Computed values

compound  symmetry  case  functional  remark  result
FeCuAl intermetallic  P4/nmm, #129  (100)-oriented surface, 7.3 Å film  rVV10  -  average DOS within approximately ±0.2 eV of the Fermi level 0.569 states/eV per atom; electron spin polarization in an energy window around EF -36.24 %; maximum site-projected spin moment 2.728 μB
TlO3Cl (11-20)  R3m, #160  8.9 Å film  GAM  doubtful: it includes the strain energy of another functional's geometry  γ_surf 0.12 J/m²
ThNiAl  P-62m  (10-10) surface, 18.0 Å film  HISS+SOC  doubtful: it includes the strain energy of another functional's geometry  γ_surf 1.65 J/m²
2H-SiC  -  H dopant on a Si site, 1 in 24  r2SCAN meta-GGA  -  cell parameter a 3.078 Å; lattice constant c 5.060 Å; ⟨dNN⟩ (dopant site, 4-fold coordination) 2.096 Å; per-atom volume change ΔV/V0 0.653 %